{"formula": "a-InGaZnO₄", "case": "Zn atom (bonded to 4 O; 3.97 Å from the defect) at interstitial H (charge -1; as a hydroxyl; nearest metals Zn at 2.5 Å, Ga at 2.6 Å, Ga at 2.6 Å, Zn at 2.7 Å and In at 3.0 Å)", "xc": "HSE06 on r²SCAN geometries", "remark": "such values missed their lab check; a learned potential made the glass; it may ionize in a larger cell; metals trap two of the electrons, and in HSE06 such forms are almost never as stable as charge +1; includes a lasting rearrangement of the glass", "⁶⁷Zn NQCC (C_Q) [MHz]": 19.7}